Computed values

* MgZrO3 (magnesium zirconate) [R3c]: fully quasi-harmonic phonons in HSE06 (with r2SCAN's k-mesh correction) HSE06 fully quasi-harmonic mean linear CTE at 300 K 8.2 ppm/°C